First-principles data

- V_O–N complex near the HfO<sub>2</sub>/GaN(0001) interface, 0.8 Å into amorphous HfO<sub>2</sub> from interface 1 (Ga face, (0001), of GaN): r2SCAN meta-GGA (remark: one site in one model; a metastable level in HSE06; includes a wider rearrangement of the stack; the same calculation in HSE06 missed its lab check) E<sub>t</sub> − E<sub>v</sub> (+1/0), GaN 0.78 eV, E<sub>t</sub> − E<sub>v</sub> (0/-1), GaN 0.47 eV
- O vacancy near the interface of SiO<sub>2</sub> deposited on the polar faces of GaN, 1.4 Å into amorphous SiO<sub>2</sub> from interface 2 (N face, (000-1), of GaN): HSE06 hybrid DFT (remark: one site in one model; one charge is only metastable; includes a wider rearrangement of the stack; this method missed its lab check) E<sub>t</sub> − E<sub>v</sub> (+2/+1), GaN 3.72 eV
- N vacancy near the interface of Si<sub>3</sub>N<sub>4</sub> deposited on the polar faces of GaN, 2.2 Å into amorphous Si<sub>3</sub>N<sub>4</sub> from interface 2 (N face, (000-1), of GaN), site bonded to 3 Si: HSE06 hybrid DFT (remark: one site in one model; one charge is only metastable; the glass itself may hold the carrier; this method missed its lab check) E<sub>t</sub> − E<sub>v</sub> (0/-1), GaN 3.90 eV, (0/-1) charge transition level below the CBM of GaN -0.69 eV, 0/-1 CTL referenced to the VBM of amorphous Si<sub>3</sub>N<sub>4</sub> 3.55 eV, CTL (0/-1) depth below the a-Si<sub>3</sub>N<sub>4</sub> CBM 0.89 eV